* wurtzite ZnO [P63mc], Cu on Zn's site next to Sn on Zn's site, charge +1: DFT-r2SCAN (remark: such values missed their lab check, which had only other elements) initial-state Zn 2p binding-energy shift from the perfect crystal (one atom 3.0 Å from the defect's centre) 0.55 eV, initial-state Zn 2p binding-energy shift from the perfect crystal (one atom 3.7 Å from the defect's centre) 0.45 eV, initial-state Zn 2p binding-energy shift from the perfect crystal (mean over 2 atoms 3.9 Å from the defect's centre) 0.64 eV, initial-state Zn 2p binding-energy shift from the perfect crystal (mean over 2 atoms 4.0 Å from the defect's centre) 0.23 eV, initial-state Zn 2p binding-energy shift from the perfect crystal (mean over 2 atoms 4.3 Å from the defect's centre) 0.23 eV, initial-state Zn 2p binding-energy shift from the perfect crystal (mean over 2 atoms 4.7 Å from the defect's centre) 0.62 eV